With r2SCAN+rVV10, we obtain for the reaction AlMe3 → AlMe2* + Me* (dissociative adsorption) on pristine Cu(100) surface (1.01 nm² cell) (remark: the saddle may be that of another motion) a Bader charge on the reacting Al atom in the transition state of 2.04 e and a Bader charge on the reacting C atom in the transition state of -0.39 e.